With r²SCAN molecular dynamics, we obtain for the recoil ejection of As from the surface of (110) face of In0.5Ga0.5As with no adsorbed species (kick 25° from the outward normal at a random open azimuth to the As atom, which has 2 As-In and 1 As-Ga bonds to the surface and is outermost, 1.46 nm² cell at 0 K) (remark: not checked against measurements) an outward kinetic energy of escaped arsenic (estimated, 7.719 eV recoil) of 0.24 eV and an outward kinetic energy of escaped arsenic (estimated, 7.88 eV recoil) of 0.54 eV.